DFT results

Calculations on HF adsorbed on bare Co(0001) (coverage 1.19 per nm², intact) with r2SCAN+rVV10 yield a net Bader charge on the adsorbate of -0.05 e, a work function change on adsorption of -0.03 eV and a magnitude of the adsorbate's Hirshfeld spin moment of 0.03 μB. Calculations on ReOF5⁻(g) → ReOF4⁻(g) + F(g) with ωB97M-V//ωB97X-D3(BJ) (remark: not checked against measurements; far from the other functionals) yield a dissociation energy at 0 K of 4.32 eV. With DFT (r2SCAN), we obtain for an interstitial hafnium atom (Hf_i) in diamond cubic elemental silicon (lowest-energy configuration for each charge state) (remark: the spin is unsure) a lowest principal value of the elastic dipole (positive if it expands the crystal) (charge +2, Fermi level at the valence band top) of 9.3 eV, a middle principal value of the elastic dipole (positive if it expands the crystal) (charge +2, Fermi level at the valence band top) of 9.3 eV and a highest principal value of the elastic dipole (positive if it expands the crystal) (charge +2, Fermi level at the valence band top) of 10.8 eV. With optB88-vdW//rev-vdW-DF2, we obtain for Zn(iPr-amd)(C2H5) adsorbed on Cu(111) (iPr-amd: N,N'-diisopropylacetamidinate) (remark: the same calculation in rev-vdW-DF2 missed its lab check; some starts fell apart, so it may be short-lived) an adsorption energy (negative if bound) of -1.68 eV and a formation energy (against Zn(s), CH4(g), NH3(g) and H2(g)) of 6.92 eV. Calculations on an O atom (of a hydroxyl; neighbours Ga at 1.91 Å (which has 5 O), Zn at 2.08 Å (5 O); H at 0.971 Å; 0.97 Å from the defect) at interstitial H (charge +1; as a hydroxyl; nearest metals Ga at 2.4 Å, Zn at 2.5 Å, Ga at 2.5 Å, Ga at 2.8 Å and In at 2.9 Å) in amorphous In-Ga-Zn oxide (In:Ga:Zn = 2:2:1) (1 eV broadening, energy scale calibrated to ZnO's measured peak) with r2SCAN with a full core hole (remark: not checked against measurements; a learned potential made the glass; includes a lasting rearrangement of the glass) yield a peak cross-section of the O K-edge absorption (1st of 5 peaks) of 1.58 Mb, a peak cross-section of the O K-edge absorption (2nd of 5 peaks) of 0.70 Mb, a peak cross-section of the O K-edge absorption (3rd of 5 peaks) of 0.63 Mb, a peak cross-section of the O K-edge absorption (4th of 5 peaks) of 0.71 Mb and a peak cross-section of the O K-edge absorption (5th of 5 peaks) of 0.50 Mb. Calculations on migration of the molybdenum vacancy in molybdenum (space group Im-3m) (native-atom diffusion, not impurity diffusion) with RPBE on r2SCAN geometries yield an activation energy of diffusion with equilibrium vacancies of 3.98 eV. With DFT (r2SCAN), we obtain for the (211) twin boundary in β-Sn (remark: r2SCAN puts another bulk phase lower; a lower structure may exist; may depend on the cell's size) a radius of the largest interstitial hole, to the nearest nucleus of 2.42 Å. Calculations on RuO4 adsorbed on dried amorphous SiO2, with strained, exposed Si and 1.4 free OH per nm² (1.45 nm² cell) with transition-state theory on r2SCAN+rVV10 (remark: not checked against measurements; one patch of a glass that a learned potential made; the slab has a lower form) yield a Arrhenius activation energy of molecular desorption (250 °C) of 0.78 eV, a log10 of the prefactor of molecular desorption in s⁻¹ (250 °C) of 16.7, a log10 of the rate constant of molecular desorption in s⁻¹ (150 °C) of 7.4, a log10 of the rate constant of molecular desorption in s⁻¹ (250 °C) of 9.2, a log10 of the rate constant of molecular desorption in s⁻¹ (350 °C) of 10.4 and a log10 of the rate constant of molecular desorption in s⁻¹ (450 °C) of 11.2. Calculations on monoclinic (P21/c) ZrO2 with Ti on 6.25% of the cation sites (clamped to the polar phase's (111) plane at 0% biaxial strain, in its own lowest orientation, one quasi-random Zr30Ti2O64 cell) with DFT (LDA) (remark: not checked against measurements; the monoclinic phase is strongly distorted) yield a shortest edge of the pseudocubic cell of 5.026 Å, a middle edge of the pseudocubic cell of 5.130 Å and a longest edge of the pseudocubic cell of 5.332 Å. Calculations on polar o-phase Hf0.5Zr0.5O2 (Pca2_1) doped with Al on 6.25% of cation sites, with 1.56% of the O sites vacant for charge compensation and a further 1.56% vacant uncompensated (stress-free, one SQS (Hf15Zr15Al2O62), homogeneous switching, polar layers become spacers and spacers become polar) with r2SCAN+rVV10 yield a mean travel of the anions relative to the cations of 0.487 Å and an effective charge of an anion over its travel of -2.13 e. Calculations on a surface N atom (bonded to 2 H and Al, and to Al of the adsorbate; donating 2 H bonds to N; level with the adsorbate-free surface's top heavy atom) beside the adsorbed product of the step N-H* + AlMe3 → N-AlMe2* + CH4 on AlN(10-10) with 1 ML of NH2 on Al and 1 ML of H on N (1 ML = one per top-layer atom of that element) (adsorbate coverage of 1.08 per nm²) with HSE06 ΔSCF on r2SCAN+rVV10 geometries (remark: its lab check passed, but had no case like this; the product may have lower forms) yield a core-level N 1s binding energy (from the vacuum level of the adsorbate-free surface, calibrated to one measured line) of 402.68 eV and a core-level N 1s binding-energy shift (relative to the substrate's own line) of 1.74 eV. Calculations on an O atom (bonded to 2 In and 1 Ga; 2.53 Å from the defect) at an O vacancy (charge +2; the missing O was bonded to 2 In and 2 Zn; nearest metals In at 2.4 Å, Zn at 2.4 Å, Zn at 2.5 Å, In at 2.7 Å and Ga at 3.4 Å) in low-density amorphous structure of InGaZnO4 at 5.24 grams per cubic centimetre with LAK on r2SCAN geometries (remark: such values missed their lab check; a learned potential made the glass) yield a quadrupole coupling C_Q of ¹⁷O of 3.85 MHz. With PBEsol ΔSCF on r2SCAN+rVV10 geometries, we obtain for an O atom (in C2H2F3O2; bonded to C, and to 3 Ru of the surface) of reacted CF3COOH (turned into C2H2F3O2 (with H from the slab, on Ru)) on Ru(0001), with a full layer of H in fcc hollows (coverage 0.99 per nm²) (remark: its lab check passed, but had no case like this; other products may be lower) a core-level O 1s binding energy (from the Fermi level, calibrated to one measured line) of 531.56 eV. Calculations on gaseous TaCl5(PMe3)⁺ (doublet, cation of: pentachloro(trimethylphosphine)tantalum) with ωB97X-D3(BJ) yield a highest Hirshfeld spin population on one Cl atom of 0.12 and a Hirshfeld spin population on the trimethylphosphine ligand of 0.73. With DFT-PBEsol, we obtain for the (01-14) surface of Ti (space group P63/mmc) (unreconstructed, vicinal to (0001)) (remark: not checked against measurements) a work function of 3.72 eV. Experimentally, Ti (hcp, P63/mmc) has a work function of 4.33 eV. With DFT (r2SCAN), we obtain for a Ga atom (bonded to 5 O; to 6 O without the defect; 2.15 Å from the defect) at an O vacancy (charge +2; the missing O was bonded to 4 Ga; nearest metals Ga at 2.1 Å, Ga at 2.2 Å, Ga at 2.3 Å, Ga at 2.4 Å and Ga at 3.3 Å) in amorphous Ga2O3 (remark: such values missed their lab check; a learned potential made the glass) a quadrupole coupling C_Q of ⁷¹Ga of -17.3 MHz and a field-gradient asymmetry η of 0.66.